Simulation summary

## NiSb2F8 [C2/c]
r²SCAN+U and HSE06 results
highest polar longitudinal frequency: 643 cm-1

## Mg4Te3S [Pmm2]
r²SCAN and r²SCAN+rVV10 results
highest polar longitudinal frequency: 356 cm-1

## BaNi(SO4)2 [C2/m]
r²SCAN+U and HSE06 results
highest polar longitudinal frequency: 1291 cm-1

## BaGaH5 [P2_1]
DFT-r2SCAN results
highest polar longitudinal frequency: 2013 cm-1

## reedmergnerite (NaSi3BO8)
DFT-r2SCAN results
highest polar longitudinal frequency: 1252 cm-1

## MgCr2Ge4O12 [C2]
r²SCAN+U and HSE06 results
highest polar longitudinal frequency: 957 cm-1

## ZnTiTeO6 [P-31c]
DFT-r2SCAN results
highest polar longitudinal frequency: 742 cm-1

## KScHBP2O9 [P-1]
DFT-r2SCAN results
highest polar longitudinal frequency: 3697 cm-1

## Ge(SO4)2 [R3]
DFT-r2SCAN results
highest polar longitudinal frequency: 1410 cm-1

## Sr3P14 [P2_1/c]
DFT-r2SCAN results
highest polar longitudinal frequency: 471 cm-1

## BaGa2Te2S2 [Cccm]
r²SCAN and r²SCAN+rVV10 results
highest polar longitudinal frequency: 352 cm-1

## BaPdF6 [R-3]
DFT-r2SCAN results
highest polar longitudinal frequency: 652 cm-1

## NiCrO4 [Cmcm]
r²SCAN+U and HSE06 results
highest polar longitudinal frequency: 1024 cm-1

## YAgP2S6 [P-31c]
r²SCAN and r²SCAN+rVV10 results
highest polar longitudinal frequency: 601 cm-1

## β-Li3TaO4
DFT-r2SCAN results
highest polar longitudinal frequency: 831 cm-1

## Na2TiOS2 [P21/c]
DFT-r2SCAN results
highest polar longitudinal frequency: 811 cm-1

## CsSb(PO4)2 [P-3]
DFT-r2SCAN results
highest polar longitudinal frequency: 1281 cm-1

## Y3O4Cl [Cmcm]
DFT-r2SCAN results
highest polar longitudinal frequency: 647 cm-1

## AgNb2F12 [P-1]
r²SCAN+rVV10 and HSE06 results
highest polar longitudinal frequency: 757 cm-1

## Na3Ca3GaP4 [P6_3mc]
DFT-r2SCAN results
highest polar longitudinal frequency: 359 cm-1

## Al4Sb3As [P-43m]
r²SCAN and r²SCAN+rVV10 results
highest polar longitudinal frequency: 350 cm-1

## CaGa2O4 [P21/c]
DFT-r2SCAN results
highest polar longitudinal frequency: 786 cm-1

## orthorhombic Ni3(AsO4)2
r²SCAN+U and HSE06 results
highest polar longitudinal frequency: 901 cm-1

## GdCrTeO6 [P-31c]
r²SCAN+U and HSE06 results
highest polar longitudinal frequency: 744 cm-1